[optB86b-vdW] zinc-blende Si0.5Ge0.5: calculated bandgap = 0.59 eV [measured: Si0.5Ge0.5 (alloy, amorphous): optical gap = 1.45 eV (film, hydrogenated a-Si,Ge:H, about 50 at.% Ge, glow discharge, Tauc plot)]
[GGA-PBE] hcp Pt in No. 194: calculated density = 20.59 g/cm3, mean nearest-neighbour distance = 2.761 Å, lattice parameter a = 2.761 Å, lattice constant c = 4.765 Å, shortest distance between platinum and a neighbouring atom = 2.761 Å [measured: Pt (native platinum, Fm-3m): density = 21.45 g/cm³]